First-principles data

compound	symmetry	case	theory	result
PbSi₇	P4̄3m, cubic	(311) facet	DFT (r2SCAN)	surface energy per unit area 1.12 J m-2
Hf₇N₈	Fm3̄m, cubic	-	DFT (r2SCAN)	calculated density 12.40 g/cm^3; E_compound − E_competing phases 19 meV/atom; E_coh 7.41 eV/atom; total DOS at the Fermi energy 0.22 per eV per atom
LaCuCdAs2	P3m1	-	DFT (r2SCAN)	bulk modulus B0 61 GPa
GdPt₂In₅Sn₂	I4/mmm, tetragonal	-	DFT (r2SCAN)	bulk modulus B0 84 GPa
Y₂Ni₅Si₃	Ibam, orthorhombic	compare: elements	RPBE	RPBE equilibrium volume 15.30 Å^3/atom; RPBE formation energy -0.694 eV/atom; RPBE max. site moment 0.00 μB
ThNiBN	P4/nmm, tetragonal	-	DFT (r2SCAN)	shear modulus of elasticity 103 GPa; modulus of elasticity 265 GPa
L12 YPd₃	Pm3̄m, cubic	(100) facet	DFT-PBEsol	surface energy per unit area 1.80 J m-2
MnP-type NiSi	Pnma, orthorhombic	(011) facet	DFT (r2SCAN)	adsorption energy of intact H₂O (r²SCAN) -0.48 eV